| Crystal | Symmetry | Case | Method | Remark | Result |
|---|---|---|---|---|---|
| AlB<sub>5</sub>N<sub>6</sub> | P-6m2, no. 187 | - | LDA | - | calculated E<sub>gap</sub> 3.49 eV |
| InTe | - | nanosheet, on the lattice of InSe | PBEsol | without LO-TO splitting | ω<sub>max</sub>(Γ) 225 1/cm |
| TiSiO<sub>4</sub> | Cmmm, no. 65 | - | PBEsol | - | hole effective mass (harmonic mean over directions) 1.777 m_0; Hill shear modulus 149.6 GPa; Hill-averaged Young's modulus 375.8 GPa; Hill-averaged Poisson ratio 0.256; aggregate compressional wave velocity V<sub>P</sub> 10.36 km s⁻¹ |
| Zn<sub>2</sub>SeTe | P3m1, no. 156 | - | PBE+rVV10L | - | bulk modulus 51 GPa |